Simulation summary

formula; case; method; remark; result
α-cristobalite SiO2(101) with 4.9 single silanols per nm²; band of the antisymmetric Mo-Cl stretch of Cl bonded to Mo (one mode per cell) at the reacting site after the step O-MoCl4* + NH3 → O-MoCl3(NH2)* + HCl (earlier: MoCl5 binds at O-H and loses Cl as HCl), 1.6 nm² cell; rev-vdW-DF2; "not checked against measurements; the product may have lower forms"; infrared intensity (per cell, field normal to the surface) 0.4 km/mol
AlN(10-10), with one NH2 on each top Al and one H on each top N; "band of the twist of NH2 bonded to Al and Hf (mixed with the bend of NH bonded to three Al; wag of NH2 bonded to Al and Hf; one mode per cell) at the reacting site after the step N-H* + HfCl4 → N-HfCl3* + HCl, 0.9 nm² cell"; HSE06-D3(BJ); "not checked against measurements; the product may have lower forms"; infrared intensity (per cell, field normal to the surface) 24 km/mol
diamond(111), with one H on each top C atom; band of the C-H stretch of CH bonded to three C (one mode per cell) at the reacting site before the step C-H* + HfCl4 → C-HfCl3* + HCl, 0.9 nm² cell; GGA-PBEsol; "not checked against measurements; rough, from few k-points"; infrared intensity (per cell, summed over both in-plane directions) 0.0 km/mol
bare Si(100), with buckled dimers (p(2×2)); "band of the rock of CH2 bonded to C and N (mixed with the rock of CH3 bonded to C; 4 modes per cell) at the reacting site after the step Hf(NEtMe)4 → Hf(NEtMe)3* + NEtMe*, 1.2 nm² cell"; rev-vdW-DF2; "not checked against measurements; the product may have lower forms"; infrared intensity (per cell, field normal to the surface) 1.7 km/mol
hydroxylated (-111) facet of monoclinic HfO2 holding 2.3 H2O molecules per nm² alongside 2.3 terminal and 2.3 bridging OH groups per nm²; "band of the wag of OH2 bonded to Hf (mixed with the rock of OH2 bonded to Hf; bend of OH bonded to two Hf; the lower in wavenumber of 2 such; one mode per cell), supercell cross-section 1.3 nm²"; rev-vdW-DF2; not checked against measurements; infrared intensity (per cell, field normal to the surface) 100 km/mol
OH-terminated α-Al2O3(0001) with 15.3 bridging OH nm⁻²; "band of the Al-O stretch of OH bonded to two Al (mixed with the bend of OH bonded to two Al; motion of the slab's own bonds; the higher in wavenumber of 2 such; one mode per cell) at the reacting site after the step O-H* + MoOCl4 → O-MoOCl3* + HCl, supercell cross-section 1.4 nm²"; rev-vdW-DF2; "not checked against measurements; the product may have lower forms; less sure, as it couples to atoms that were held"; infrared intensity (per cell, field normal to the surface) 1.4 km/mol
GaN(0001), with OH on three in four of the top Ga atoms and H2O on the rest; "band of the O-H stretch of hydrogen-bonded OH2 bonded to Ga (the 2nd highest in wavenumber of 5 such; one mode per cell), 1.0 nm² cell"; rev-vdW-DF2; "not checked against measurements; the slab has an unscreened polarization field"; infrared intensity (per cell, field normal to the surface) 3.2 km/mol
bare ruthenium (0001) substrate; band of the up-and-down vibration of H bonded to three Ru (one mode per cell) at the reacting site before the step Cl* + H* → HCl (earlier: HCl dissociates at a bond to H), supercell cross-section 1.0 nm²; GGA-PBEsol; not checked against measurements; infrared intensity (per cell, field normal to the surface) 0.0 km/mol
fluorinated hexagonal La2O3(0001), with 15.0 F per nm²; "band of the skeletal bend at La bonded to five F and three O (mixed with the antisymmetric La-O stretch of O bonded to three La; the higher in wavenumber of 2 such; one mode per cell), supercell cross-section 1.2 nm²"; rev-vdW-DF2; "not checked against measurements; one of several forms of this termination"; infrared intensity (per cell, field normal to the surface) 46 km/mol
Ge(100)-(2×1), with one H on each dimer atom; "band of the rock of CH3 bonded to N (the 2nd highest in wavenumber of 3 such; 3 modes per cell) at the reacting site after the step Ge-H* + Hf(NMe2)4 → Ge-Hf(NMe2)3* + HNMe2, 1.3 nm² cell"; GGA-PBEsol; "not checked against measurements; the product may have lower forms"; infrared intensity (per cell, field normal to the surface) 3.7 km/mol
β-Si3N4(0001) with 6.0 NH2 and 6.0 NH per nm²; "band of the torsion of NH2 bonded to Mo (one mode per cell) at the reacting site after the step N-MoCl4* + NH3 → N-MoCl3(NH2)* + HCl (earlier: MoCl5 binds at N-H and loses Cl as HCl; one surface proton had also moved), 1.5 nm² cell"; r2SCAN+rVV10; "not checked against measurements; the product may have lower forms; less sure, as it couples to atoms that were held"; infrared intensity (per cell, field normal to the surface) 1.0 km/mol
hydroxylated MgO(111), with 13.1 bridging OH per nm²; band of the symmetric C-H stretch of CH3 bonded to Si (3 modes per cell) at the reacting site after the step O-H* + SiMe3(NMe2) → O-SiMe3* + HNMe2, supercell cross-section 0.9 nm²; r2SCAN+rVV10; "not checked against measurements; the product may have lower forms"; infrared intensity (per cell, field normal to the surface) 3.2 km/mol
Si0.5Ge0.5(100)-(2×1), with one H on each dimer atom; band of the symmetric Si-C stretch of CH3 bonded to Si (one mode per cell) at the reacting site after the step Si-H* + SiMe3(NMe2) → Si-SiMe3* + HNMe2, 1.2 nm² cell; rev-vdW-DF2; "not checked against measurements; one random arrangement of the alloy; the product may have lower forms"; infrared intensity (per cell, field normal to the surface) 4.5 km/mol
a-Si2N2O surface (1.7 NH2 nm⁻², 3.4 OH nm⁻², 3.4 NH nm⁻²); "band of the O-H stretch of OH bonded to Si (the lower in wavenumber of 2 such; one mode per cell), supercell cross-section 1.2 nm²"; GGA-PBEsol; "not checked against measurements; one small patch, and a learned potential made the glass; rough, from few k-points"; infrared intensity (per cell, summed over both in-plane directions) 590 km/mol
hydroxylated monoclinic ZrO2(-111) slab carrying 4.5 bridging OH groups per square nanometer; band of the symmetric Si-C stretch of CH3 bonded to Si (one mode per cell) at the reacting site after the step O-H* + SiMe3(NMe2) → O-SiMe3* + HNMe2, supercell cross-section 1.3 nm²; GGA-PBEsol; "not checked against measurements; the product may have lower forms"; infrared intensity (per cell, field normal to the surface) 0.5 km/mol